Computed values

We ran PBE+D3 on Li2PbSn intermetallic (P4/mmm, No. 123) (remark: doubtful: the k-mesh, or the interpolation on it, may be too coarse) and found that its density of states within about 0.2 eV of the Fermi energy is 0.389 states/eV per atom and its avg. Fermi velocity v_F is 10.16 10⁵ m/s.